Simulation summary

At the r2SCAN level, Mn4InAlC2 (space group P-6m2) shows a DOS near EF (about ±0.2 eV) of 0.417 states/eV per atom, a spin polarization P close to the Fermi level of -59.08 % and a max. atomic spin moment ms of 2.701 Bohr magnetons.

At the PBE level, palladium dioxide (space group I4_1/amd) shows a DOS near EF (about ±0.2 eV) of 0.558 states/eV per atom.